- OH-terminated amorphous TiO2 (4.1 OH nm⁻²), reaction O-H* + MoO2Cl2 → O-MoO2Cl* + HCl at a full inhibitor layer of butanethiol (bound by BuSH + OH* → C4H9S* + H2O; 2.7 per nm²), in-plane cell area 1.46 nm²: r2SCAN+rVV10 (remark: not checked against measurements; one patch of a glass that a learned potential made; other bonds change too; the separated products may be too high) energy of the separated products relative to the separated reactants -0.41 eV
- decomposition of adsorbed CH3NH2 to adsorbed CH3 and adsorbed NH2 on the W(110) surface: RPBE//rev-vdW-DF2 (remark: not checked against measurements) reaction energy with each species adsorbed separately -0.97 eV
- bond scission of adsorbed CHOH that gives CH* and OH* on Si-terminated MoSi2(112) with the tetragonal crystal structure: optB88-vdW//rev-vdW-DF2 (remark: not checked against measurements; the surface itself rearranges) reaction energy with each species adsorbed separately -1.96 eV
- amorphous HfO2 with 6.7 OH per nm², reaction O-H* + MoO2Cl2 → O-MoO2Cl* + HCl at a full inhibitor layer of aniline (bound by aniline + OH* → C6H6N* + H2O; 4.2 per nm²), less one molecule per cell,, 1.19 nm² cell: optB88-vdW//r2SCAN+rVV10 (remark: not checked against measurements; one patch of a glass that a learned potential made) energy of the separated products relative to the separated reactants -0.40 eV
- NiAl(110) at a terrace F density of 4.3 per nm², etch step *NiF + *F → NiF2(g) (the Ni is an adatom, and takes F from the terrace), 0.92 nm² slab cell: rev-vdW-DF2//r2SCAN+rVV10 (remark: not checked against measurements; the open-shell product is less sure) energy of reaction with the products at infinite separation 3.59 eV, E_des(product) 3.49 eV, product desorption energy, starting from its lowest-energy adsorption mode found 3.49 eV
- the reaction cyclo[CH(O)CH2CH2CHCHCH]* → chd* + O* on Ru(10-11), chd: 1,3-cyclohexadiene: RPBE//rev-vdW-DF2 (remark: not checked against measurements) reaction energy with each species adsorbed separately -0.75 eV
- CH3CHCH2(a) → CH2CHCH2(a) + H(a) on the Cu(111) facet: r2SCAN+rVV10//rev-vdW-DF2 (remark: not checked against measurements) reaction energy with each species adsorbed separately 0.17 eV
- the reaction WF6* + Si* → WF5* + SiF* on Si-terminated tetragonal WSi2(112): optB88-vdW//rev-vdW-DF2 (remark: this method puts whole depositions too far uphill; the surface itself rearranges) reaction energy with each species adsorbed separately -0.57 eV